Computed values

[DD-RSH-CAM] cubic zinc(II) selenide, cobalt in an interstitial position (Co_i): nearest-neighbour Co–Se distance, charge state +2 = 2.46 Å, nearest-neighbour Co–Zn distance, charge state +1 = 2.61 Å
[HSE06 on r²SCAN geometries] amorphous multicomponent oxide with In, Ga and Zn cations in a mole ratio of 2:1:1, In atom (bonded to 6 O at 2.10 to 2.47 Å), pristine, quenched model 7 (remark: such values missed their lab check, which had only other elements; a learned potential made the glass): C_Q (e²qQ/h) of ¹¹⁵In = 281 MHz
[binary-encounter-Bethe (BEB) theory on Hartree-Fock orbitals with an ωB97M-V threshold] gaseous IrFCl2, name: dichlorofluoroiridium (remark: not checked against measurements; Hartree-Fock's electronic state may differ from DFT's): maximum total electron-impact ionization cross section = 11.1 Å², energy of the electron-impact ionisation cross-section maximum = 84 eV
[binary-encounter-Bethe (BEB) theory on Hartree-Fock orbitals with an ωB97M-V threshold] gaseous W(NH3), name: amminetungsten (remark: not checked against measurements; Hartree-Fock's electronic state may differ from DFT's): maximum total electron-impact ionization cross section = 10.5 Å², energy of the electron-impact ionisation cross-section maximum = 53 eV
[r²SCAN on r²SCAN+rVV10 geometries] WS2 (2H polytype, P63/mmc) containing 5.7×10²⁰ Br atoms per cm³ on 1.56% of its S lattice sites, neutral dopants periodically arranged in the layered bulk, cell fixed to the undoped r2SCAN+rVV10 one, spin-orbit interaction omitted (remark: not checked against measurements): valence-band shift ΔE_v relative to the undoped crystal, aligned at the host cores = -0.022 eV, spectral weight P_Km(k) of the valence band edge state = 99 %, Br contribution to the valence band maximum = 0.2 %, VB edge exchange splitting (minority spin minus majority spin) = 0.003 eV, ΔE_CBM (doped minus undoped, host cores aligned) = -0.095 eV, remaining spectral weight at the bottom of the conduction band = 84 %
[ωB97M(2)//PBE0-D3(BJ)] gas-phase reaction HfI4 → HfI3 + I (remark: not checked against measurements): 298 K enthalpy of reaction = 360.2 kJ/mol
[r²SCAN+rVV10] a-HfO2 with an OH site density of 6.7 sites/nm², reaction OH* + toluidine → C7H8N* + H2O (toluidine = p-toluidine), supercell area of 1.19 nm² (remark: one patch of a glass that a learned potential made): Hf-N distance of the bond formed in the reaction, in the product geometry = 2.13 Å
[r²SCAN+rVV10] O-modified H:Si0.5Ge0.5(100)-(2×1) (1.6 O adsorbed per nm², initially one H per dimer atom), removal of one surface atom as SiO(g), cell area 1.23 nm² (remark: not checked against measurements; a rebuilt layer, which a real surface needn't reach; an upper bound; one random arrangement of the alloy): minimum removal energy over the sites sampled, any ligands coming from the surface = 4.68 eV